Calculated properties

CaMn2P2 (P-3m1); r²SCAN; Ca RMS displacement per axis at 298 K 0.088 angstrom; Mn RMS displacement per axis at 298 K 0.086 angstrom; P RMS displacement per axis at 298 K 0.082 angstrom
TlDyTe2 (R-3m); r2SCAN+rVV10; Tl RMS displacement per axis at 298 K 0.150 angstrom; Dy RMS displacement per axis at 298 K 0.100 angstrom; Te RMS displacement per axis at 298 K 0.101 angstrom
CoGe (Pnma); r²SCAN; Co RMS displacement per axis at 298 K 0.064 angstrom; Ge RMS displacement per axis at 298 K 0.064 angstrom
Rb2PtF6 (P-3m1); r²SCAN; Rb RMS displacement per axis at 298 K 0.134 angstrom; Pt RMS displacement per axis at 298 K 0.105 angstrom; F RMS displacement per axis at 298 K 0.144 angstrom
NbOCl3 (P-421m); r2SCAN+rVV10; Nb RMS displacement per axis at 298 K 0.114 angstrom; O RMS displacement per axis at 298 K 0.135 angstrom; Cl RMS displacement per axis at 298 K 0.149 angstrom
L10 FeNi; r²SCAN; Fe RMS displacement per axis at 298 K 0.075 angstrom; Ni RMS displacement per axis at 298 K 0.072 angstrom
ZnNi9O10 (P-1); r2SCAN+U; Zn RMS displacement per axis at 298 K 0.068 angstrom; Ni RMS displacement per axis at 298 K 0.060 angstrom; O RMS displacement per axis at 298 K 0.069 angstrom
CdI2-type HfS2; r2SCAN+rVV10; Hf RMS displacement per axis at 298 K 0.093 angstrom; S RMS displacement per axis at 298 K 0.090 angstrom
PbTaF7 (P21/m); r²SCAN; Pb RMS displacement per axis at 298 K 0.119 angstrom; Ta RMS displacement per axis at 298 K 0.092 angstrom; F RMS displacement per axis at 298 K 0.145 angstrom
Cs2Ag2TiS4 (P42/mcm); r2SCAN+rVV10; Cs RMS displacement per axis at 298 K 0.141 angstrom; Ag RMS displacement per axis at 298 K 0.152 angstrom; Ti RMS displacement per axis at 298 K 0.097 angstrom; S RMS displacement per axis at 298 K 0.121 angstrom
CuGaF6 (R-3); r²SCAN; Cu RMS displacement per axis at 298 K 0.066 angstrom; Ga RMS displacement per axis at 298 K 0.068 angstrom; F RMS displacement per axis at 298 K 0.094 angstrom
BaZn2(AsO4)2 (R-3); r²SCAN; Ba RMS displacement per axis at 298 K 0.109 angstrom; Zn RMS displacement per axis at 298 K 0.089 angstrom; As RMS displacement per axis at 298 K 0.074 angstrom; O RMS displacement per axis at 298 K 0.097 angstrom
NiIrF6 (R-3); r2SCAN+U; Ni RMS displacement per axis at 298 K 0.085 angstrom; Ir RMS displacement per axis at 298 K 0.076 angstrom; F RMS displacement per axis at 298 K 0.109 angstrom
tetragonal perovskite PbTiO3; r²SCAN; Pb RMS displacement per axis at 298 K 0.090 angstrom; Ti RMS displacement per axis at 298 K 0.070 angstrom; O RMS displacement per axis at 298 K 0.092 angstrom
ZnAl4O7 (C2/c); r²SCAN; Zn RMS displacement per axis at 298 K 0.083 angstrom; Al RMS displacement per axis at 298 K 0.071 angstrom; O RMS displacement per axis at 298 K 0.083 angstrom
Cs2IrF6 (P-3m1); r²SCAN; Cs RMS displacement per axis at 298 K 0.143 angstrom; Ir RMS displacement per axis at 298 K 0.118 angstrom; F RMS displacement per axis at 298 K 0.160 angstrom
MgSn2O3 (Pnma); r²SCAN; Mg RMS displacement per axis at 298 K 0.094 angstrom; Sn RMS displacement per axis at 298 K 0.086 angstrom; O RMS displacement per axis at 298 K 0.093 angstrom
AgZnPO4 (P21/c); r²SCAN; Ag RMS displacement per axis at 298 K 0.137 angstrom; Zn RMS displacement per axis at 298 K 0.103 angstrom; P RMS displacement per axis at 298 K 0.095 angstrom; O RMS displacement per axis at 298 K 0.127 angstrom
MgZnSnSe4 (I-4); r2SCAN+rVV10; Mg RMS displacement per axis at 298 K 0.124 angstrom; Zn RMS displacement per axis at 298 K 0.127 angstrom; Sn RMS displacement per axis at 298 K 0.105 angstrom; Se RMS displacement per axis at 298 K 0.115 angstrom
Sr2ZnBiSb (Cmc21); r2SCAN+rVV10; Sr RMS displacement per axis at 298 K 0.131 angstrom; Zn RMS displacement per axis at 298 K 0.130 angstrom; Bi RMS displacement per axis at 298 K 0.126 angstrom; Sb RMS displacement per axis at 298 K 0.102 angstrom
Mg2FeF6 (P42/mnm); r2SCAN+U; Mg RMS displacement per axis at 298 K 0.079 angstrom; Fe RMS displacement per axis at 298 K 0.078 angstrom; F RMS displacement per axis at 298 K 0.098 angstrom
Cu3VTe2S2 (Cmm2); r²SCAN; Cu RMS displacement per axis at 298 K 0.114 angstrom; V RMS displacement per axis at 298 K 0.083 angstrom; Te RMS displacement per axis at 298 K 0.099 angstrom; S RMS displacement per axis at 298 K 0.099 angstrom
HfCuSn (P63mc); r²SCAN; Hf RMS displacement per axis at 298 K 0.072 angstrom; Cu RMS displacement per axis at 298 K 0.098 angstrom; Sn RMS displacement per axis at 298 K 0.073 angstrom
SrSc4Si5O17 (P21/m); r²SCAN; Sr RMS displacement per axis at 298 K 0.086 angstrom; Sc RMS displacement per axis at 298 K 0.066 angstrom; Si RMS displacement per axis at 298 K 0.063 angstrom; O RMS displacement per axis at 298 K 0.086 angstrom